Computed values

KAgSO4 (P31c, No. 159) by DFT (r2SCAN) → hull distance 29 meV atom⁻¹, cohesive energy 4.06 eV/atom, ρ 3.56 g/cm^3
TlNbWO6 (Imma, No. 74) by DFT (r2SCAN) → hull distance 24 meV atom⁻¹, cohesive energy 6.07 eV/atom, ρ 6.89 g/cm^3, heat of formation with spin-orbit effects included -2.317 eV/atom